DFT results

NiFeSi$_2$ (space group #31) was studied in PBEsol, where its a-axis length equals 2.929 Å, its b lattice parameter equals 5.298 Å, its unit-cell parameter c equals 5.972 Å, its mass per unit volume equals 6.117 g/cm³, its average nearest-neighbour interatomic distance equals 2.268 Å and its minimum first-shell coordination distance d$_{min}$ of Si equals 2.257 Å.